Computed values

Within r²SCAN, Ru at an interstitial site in tetragonal BaTiO<sub>3</sub> (P4mm, tetragonal) (remark: the perfect host is probably unstable at 0 K) is found to have a nearest-neighbour distance d<sub>NN</sub> of Ru (neighbour: O), charge +4 of 1.91 Å, a nearest-neighbour distance d<sub>NN</sub> of Ru (neighbour: O), charge +3 of 1.93 Å, a nearest-neighbour distance d<sub>NN</sub> of Ru (neighbour: O), charge +2 of 2.02 Å, a nearest-neighbour distance d<sub>NN</sub> of Ru (neighbour: O), charge +1 of 2.08 Å and a nearest-neighbour distance d<sub>NN</sub> of Ru (neighbour: O), charge 0 of 2.08 Å.